Calculated properties

Q: What does r2SCAN+rVV10 give for a surface O atom (bonded to 6 La; 2.1 Å below the surface's top heavy atom; one of 9 alike) of bare hexagonal La2O3(0001) surface?
A: The smallest bond length d(O–La) is 2.71 angstrom and the largest bond length d(O–La) is 2.72 angstrom.